Relaxed structures from a DFT study of MoO2(acac)2 adsorbed on Mo(321) precovered with 9.0 NH per nm²

They can include metastable forms and reference structures, such as a clean host or a free molecule. Learned potentials proposed many of the starting structures, and made any amorphous part.

A slab (C10H29Mo100N15O6, net moment 0.6 μB), relaxed in rev-vdW-DF2 with the first 45 atoms held:
160
Lattice="13.6343 0 0 -5.9991 12.2436 0 0 0 30" pbc="T T F"
Mo 0 0 6
Mo 2.363 1.36 6
Mo 4.727 2.721 6
Mo 7.09 4.081 6
Mo 9.453 5.442 6
Mo -1.818 6.802 6
Mo 0.545 8.162 6
Mo 2.909 9.523 6
Mo 5.272 10.883 6
Mo 9.271 0.291 6.841
Mo 11.635 1.652 6.841
Mo 0.364 3.012 6.841
Mo 2.727 4.373 6.841
Mo 5.09 5.733 6.841
Mo 7.453 7.093 6.841
Mo -3.818 8.454 6.841
Mo -1.454 9.814 6.841
Mo 0.909 11.175 6.841
Mo 4.908 0.583 7.683
Mo 7.272 1.943 7.683
Mo 9.635 3.304 7.683
Mo -1.636 4.664 7.683
Mo 0.727 6.025 7.683
Mo 3.09 7.385 7.683
Mo 5.454 8.745 7.683
Mo 7.817 10.106 7.683
Mo -3.454 11.466 7.683
Mo 0.545 0.875 8.525
Mo 2.909 2.235 8.525
Mo 5.272 3.595 8.525
Mo 7.635 4.956 8.525
Mo 9.998 6.316 8.525
Mo -1.272 7.677 8.525
Mo 1.091 9.037 8.525
Mo 3.454 10.397 8.525
Mo 5.817 11.758 8.525
Mo 9.817 1.166 9.366
Mo 12.18 2.526 9.366
Mo 0.909 3.887 9.366
Mo 3.272 5.247 9.366
Mo 5.636 6.608 9.366
Mo 7.999 7.968 9.366
Mo -3.272 9.328 9.366
Mo -0.909 10.689 9.366
Mo 1.454 12.049 9.366
Mo 3.063 0.106 10.19
Mo 5.458 1.475 10.21
Mo 7.838 2.831 10.19
Mo 10.18 4.191 10.214
Mo -1.092 5.54 10.212
Mo 1.271 6.894 10.207
Mo 3.637 8.258 10.21
Mo 5.993 9.614 10.191
Mo -5.303 10.983 10.199
Mo 12.372 0.404 11.049
Mo 3.452 3.136 11.041
Mo 5.83 4.487 11.041
Mo 8.202 5.84 11.039
Mo -0.702 8.558 11.002
Mo 1.647 9.909 11.007
Mo 4.005 11.292 11.009
Mo 1.107 1.759 11.06
Mo -3.064 7.222 11.057
Mo -0.397 11.53 11.829
Mo 7.999 0.657 11.944
Mo 10.354 2.054 11.93
Mo 6.193 7.471 11.926
Mo 8.518 8.866 11.938
Mo -2.763 10.238 11.889
Mo -0.917 3.416 11.954
Mo 1.443 4.768 11.951
Mo 3.805 6.134 11.954
Mo 6.097 2.382 12.668
Mo 3.692 1.034 12.8
Mo 8.351 3.694 12.85
Mo 10.721 5.104 12.785
Mo -0.515 6.512 12.786
Mo 1.844 7.839 12.77
Mo 4.215 9.214 12.752
Mo 6.513 10.589 12.761
Mo -4.685 11.926 12.844
Mo -2.5 8.184 13.451
Mo -0.278 9.516 13.496
Mo 2.167 10.767 13.489
Mo 12.83 1.239 13.625
Mo 1.571 2.616 13.618
Mo 4.032 3.929 13.592
Mo 6.434 5.4 13.574
Mo 8.814 6.742 13.571
Mo 4.468 12.167 13.555
Mo 5.938 0.163 14.289
N 2.41 0.61 14.346
N 4.84 1.979 14.302
Mo 6.529 8.245 14.344
Mo 10.576 2.805 14.436
Mo -0.68 4.179 14.438
Mo 1.733 5.519 14.426
Mo 4.126 6.857 14.427
Mo 8.881 9.591 14.4
N 7.646 11.33 14.378
Mo 8.251 1.309 14.626
Mo -2.41 11.046 14.552
N 2.198 7.465 14.832
N 4.643 8.803 14.845
N 11.023 4.72 14.892
N -0.194 6.1 14.868
O 0.763 10.466 14.948
N 8.614 3.253 14.977
N 2.593 3.732 15.037
N 5.014 5.084 15.025
N 7.41 6.486 15.042
N -3.798 7.862 15.001
N 3.136 11.741 15.026
N 11.396 1.002 15.057
N 0.152 2.398 15.069
H 2.299 0.904 15.324
H 4.683 2.11 15.312
H 7.377 11.656 15.313
H 1.874 8.132 15.546
H 4.277 9.483 15.521
H 10.658 5.393 15.575
H -0.507 6.797 15.554
H 8.299 3.921 15.691
O 6.859 0.666 16.01
H 11.409 0.73 16.047
H 2.661 3.51 16.039
H 5.106 4.827 16.015
H -3.582 7.729 15.997
H 3.052 11.394 15.992
H 0.208 2.177 16.07
H 7.44 6.29 16.05
O -2.253 11.613 16.539
Mo -0.194 11.16 16.628
H 1.195 0.082 16.668
C -3.317 10.711 16.751
H 8.225 10.788 17.332
C -4.535 11.456 17.282
O -0.681 9.366 17.386
O 1.681 10.629 17.367
C -3.056 9.474 17.471
C -1.855 8.871 17.733
H -1.286 6.795 17.811
H -3.951 8.975 17.852
H 4.196 10.512 18.222
H -4.32 11.816 18.305
C -1.764 7.554 18.456
H 3.387 8.956 18.468
O -0.558 11.97 18.472
C 2.085 10.652 18.591
H -2.753 7.184 18.759
C 3.422 9.999 18.819
H -1.13 7.653 19.35
C 0.153 11.897 19.547
C 1.392 11.252 19.652
H 3.722 10.017 19.874
H 5.406 1.403 20.529
H 1.865 11.233 20.633
C 5.541 0.331 20.743
H -1.458 12.156 20.932
H 6.158 0.221 21.643

A slab (H15Mo99N15), relaxed in rev-vdW-DF2 with the first 45 atoms held:
129
Lattice="13.6343 0 0 -5.9991 12.2436 0 0 0 30" pbc="T T F"
Mo 0 0 6
Mo 2.363 1.36 6
Mo 4.727 2.721 6
Mo 7.09 4.081 6
Mo 9.453 5.442 6
Mo -1.818 6.802 6
Mo 0.545 8.162 6
Mo 2.909 9.523 6
Mo 5.272 10.883 6
Mo 9.271 0.291 6.841
Mo 11.635 1.652 6.841
Mo 0.364 3.012 6.841
Mo 2.727 4.373 6.841
Mo 5.09 5.733 6.841
Mo 7.453 7.093 6.841
Mo -3.818 8.454 6.841
Mo -1.454 9.814 6.841
Mo 0.909 11.175 6.841
Mo 4.908 0.583 7.683
Mo 7.272 1.943 7.683
Mo 9.635 3.304 7.683
Mo -1.636 4.664 7.683
Mo 0.727 6.025 7.683
Mo 3.09 7.385 7.683
Mo 5.454 8.745 7.683
Mo 7.817 10.106 7.683
Mo -3.454 11.466 7.683
Mo 0.545 0.875 8.525
Mo 2.909 2.235 8.525
Mo 5.272 3.595 8.525
Mo 7.635 4.956 8.525
Mo 9.998 6.316 8.525
Mo -1.272 7.677 8.525
Mo 1.091 9.037 8.525
Mo 3.454 10.397 8.525
Mo 5.817 11.758 8.525
Mo 9.817 1.166 9.366
Mo 12.18 2.526 9.366
Mo 0.909 3.887 9.366
Mo 3.272 5.247 9.366
Mo 5.636 6.608 9.366
Mo 7.999 7.968 9.366
Mo -3.272 9.328 9.366
Mo -0.909 10.689 9.366
Mo 1.454 12.049 9.366
Mo 3.078 0.117 10.198
Mo 5.456 1.476 10.208
Mo 7.839 2.834 10.192
Mo 10.183 4.192 10.207
Mo -1.089 5.544 10.215
Mo 1.276 6.891 10.213
Mo 3.641 8.253 10.212
Mo 5.998 9.616 10.198
Mo -5.287 10.989 10.208
Mo 3.452 3.149 11.044
Mo 5.832 4.498 11.033
Mo 8.215 5.852 11.043
Mo -0.679 8.566 11.023
Mo 1.659 9.913 11.001
Mo 4.001 11.283 11.024
Mo 12.368 0.399 11.057
Mo 1.105 1.767 11.066
Mo -3.048 7.222 11.057
Mo 8.01 0.655 11.925
Mo 10.362 2.048 11.934
Mo 3.805 6.138 11.948
Mo 6.192 7.475 11.928
Mo -2.738 10.247 11.898
Mo -0.358 11.549 11.877
Mo -0.911 3.401 11.954
Mo 1.446 4.77 11.955
Mo 8.531 8.873 11.956
Mo 6.088 2.409 12.655
Mo 3.703 1.1 12.797
Mo 8.359 3.713 12.809
Mo 10.723 5.101 12.786
Mo -0.518 6.473 12.797
Mo 1.852 7.839 12.8
Mo 4.207 9.211 12.762
Mo 6.501 10.596 12.764
Mo -4.698 11.945 12.825
Mo -2.454 8.176 13.477
Mo -0.197 9.462 13.46
Mo 2.091 10.71 13.522
Mo 12.809 1.211 13.64
Mo 1.581 2.565 13.636
Mo 4.033 3.937 13.603
Mo 6.436 5.402 13.563
Mo 8.841 6.742 13.576
Mo 4.44 12.125 13.577
Mo 6.009 0.221 14.221
Mo -2.264 11.027 14.206
N 2.419 0.629 14.337
N 4.863 2.043 14.328
Mo 6.54 8.244 14.338
Mo 10.568 2.788 14.437
Mo -0.691 4.13 14.444
Mo 1.729 5.487 14.433
Mo 4.143 6.858 14.42
Mo 8.866 9.598 14.366
N 7.665 11.361 14.377
Mo 8.278 1.304 14.461
N 4.657 8.806 14.848
N 8.58 3.243 14.913
N 11.007 4.705 14.876
N -0.195 6.049 14.879
N 2.222 7.41 14.876
N 2.592 3.716 15.046
N 5.029 5.087 15.03
N 7.426 6.48 15.033
N -3.788 7.918 15.023
N 11.362 0.973 15.073
N 0.151 2.352 15.082
N 3.023 11.697 15.059
H 4.741 2.13 15.349
H 7.443 11.655 15.338
H 2.348 0.652 15.366
H 4.307 9.483 15.534
H 8.206 3.88 15.625
H 10.658 5.355 15.589
H -0.533 6.736 15.563
H 1.889 8.081 15.579
H 2.67 3.478 16.043
H 5.14 4.834 16.02
H 7.432 6.28 16.041
H -3.681 7.669 16.013
H 11.393 0.709 16.065
H 0.22 2.107 16.078
H 3.102 11.484 16.06
